K2BaO2 (#164) by r2SCAN+rVV10 => E(VB) − E(VB−1) 0.01 eV